{"formula": "W(110), with half a layer of O in threefold hollows (2×1)", "case": "tetrakis(dimethylamido)hafnium adsorbed on a full inhibitor layer of (dimethylamino)trimethylsilane (bound by SiMe3(NMe2) → SiC3H9* + C2H6N*; 1.2 per nm²), 1.70 nm² cell", "xc": "r2SCAN+rVV10", "closest approach of the molecule's Hf to any inhibitor H atom [angstrom]": 3.11, "height of the precursor Hf atom above the topmost heavy atom of the undisturbed layer [angstrom]": 2.4, "Q_Bader(adsorbate) [e]": 0.01}